Simulation summary

CaMgSi2O6 glass, one N2 molecule, at one cell's bottleneck, in a ring of 2 Ca, 1 Mg, 3 Si and 6 O atoms, centred 1.46 Å from the nearest atom of the undisturbed glass, closest contact N to O 2.38 Å by rev-vdW-DF2 on r2SCAN+rVV10 geometries (remark: not checked against measurements; a learned potential made the glass; bonds of the glass change; a lower path may be missing) => gas permeation barrier, taken as the maximum insertion energy along the easiest path through the glass with respect to the free gas 3.05 eV, overall diffusion barrier along the optimal minimum-energy path (MEP) through the glass, referenced to the lowest-energy site 2.19 eV
HfAl2O5 glass, one Ne atom by r2SCAN on r2SCAN+rVV10 geometries (remark: not checked against measurements; a learned potential made the glass; in some cells the top is approximate, as no saddle converged, or what the saddle joins is unconfirmed, or the barrier is only a lower bound for its path) => activation energy for permeation, from the gas phase to the top of the easiest path through the glass (median of 5 cells) 2.99 eV, activation energy for diffusion, from the most stable site to the top of the easiest path through the glass (median of 5 cells) 2.36 eV
amorphous GeSe2, one CH4 molecule, at one cell's bottleneck, centred 1.84 Å from the nearest atom of the undisturbed glass, closest contact H to Se 2.52 Å by r2SCAN+rVV10 (remark: not checked against measurements; a learned potential made the glass; the gas only turns or shifts at the saddle; the barrier is only a lower bound for its path; a lower path may be missing) => gas permeation barrier, taken as the maximum insertion energy along the easiest path through the glass with respect to the free gas 0.99 eV, change in the permeation barrier due to zero-point motion 0.08 eV
TiSi2O6 glass, one Cl2 molecule, at one cell's bottleneck, in a ring of 7 Si and 7 O atoms, centred 1.69 Å from the nearest atom of the undisturbed glass, closest contact Cl to O 2.75 Å by r2SCAN on r2SCAN+rVV10 geometries (remark: not checked against measurements; a learned potential made the glass; for the intact gas, which may also react with the glass) => gas permeation barrier, taken as the maximum insertion energy along the easiest path through the glass with respect to the free gas 2.13 eV, overall diffusion barrier along the optimal minimum-energy path (MEP) through the glass, referenced to the lowest-energy site 2.42 eV